Relaxed structures from a DFT study of an ordered monolayer of the amine C12H27N (R-NH2 → RNH2*, R = dodecyl) on bare rutile TiO2(110)

They can include metastable forms, forms that only their symmetry keeps from distorting, and reference structures, such as a clean host or a free molecule. Many lattices were held, and may come from another functional. Learned potentials proposed many of the starting structures, and made any amorphous part.

A slab (12 C, 31 H, 1 N, 26 O and 12 Ti atoms), relaxed in rev-vdW-DF2 with the first 18 atoms held:
82
Lattice="-6.2106 3.4867 0 -4.7614 -3.4867 0 0 0 48" pbc="T T F"
H -10.278 0.504 1
H -7.898 2.247 1
H -7.152 -0.232 1.433
H -4.771 1.511 1.433
O -8.488 1.582 1.391
O -6.107 3.325 1.391
O -6.676 -0.872 2.001
O -4.296 0.872 2.001
Ti -2.381 -1.743 3.27
O -4.321 -1.591 3.27
O -9.032 -0.152 3.27
Ti -5.486 0 3.27
Ti 0 0 3.27
O -1.94 0.152 3.27
O -6.651 1.591 3.27
Ti -3.105 1.743 3.27
O -6.676 -0.872 4.538
O -4.296 0.872 4.538
O -10.96 -0.002 5.315
O -8.579 1.746 5.324
Ti -9.783 0.864 6.506
Ti -7.372 2.627 6.51
O -4.716 -1.037 6.587
O -8.613 -0.712 6.562
O -2.337 0.704 6.587
O -6.233 1.032 6.567
Ti -6.672 -0.867 6.692
Ti -4.286 0.873 6.686
O -10.952 -0.007 7.901
O -8.566 1.716 7.854
O -6.689 -0.847 8.568
O -4.3 0.904 8.568
Ti -2.384 -1.745 9.64
Ti -6.223 3.463 9.815
O -4.265 -1.586 9.941
O -1.944 0.113 9.938
Ti -7.858 -1.72 10.039
Ti -5.453 0.007 10.006
O -6.68 1.615 10.012
O -9.033 -0.097 10.065
O -6.612 -0.914 11.141
O -4.284 0.874 11.144
N -4.915 -3.211 12.077
H -5.101 -2.198 12.062
H -6.966 1.083 12.384
H -2.143 -0.266 12.457
H -10.183 0.136 12.462
C -1.167 -0.353 12.965
C -7.051 1.684 13.303
H -5.274 -0.461 13.46
H -4.909 1.947 13.611
H -1.245 0.238 13.899
H -7.906 1.269 13.869
C -5.781 1.512 14.139
C -5.463 0.045 14.425
H -3.727 -2.12 14.669
H -6.352 -0.449 14.865
H -3.382 0.363 14.913
H -5.887 2.066 15.093
C -4.266 -0.14 15.353
C -3.932 -1.605 15.629
H -8.364 -0.267 15.874
H -4.821 -2.111 16.056
H -1.86 -1.27 16.153
H -4.459 0.376 16.314
C -2.744 -1.791 16.571
C -8.602 0.233 16.833
H -6.87 -1.913 17.106
H -9.491 -0.293 17.233
H -6.544 0.581 17.401
H -2.96 -1.288 17.533
C -7.434 0.056 17.802
C -7.081 -1.406 18.068
H -0.554 -0.083 18.305
H -3.201 1.561 18.494
H -5.012 -1.057 18.574
H -7.675 0.557 18.76
C -5.885 -1.583 19.004
C -5.532 -3.049 19.252
H -1.607 -0.096 19.735
H -4.648 -3.153 19.902
H -6.099 -1.081 19.966
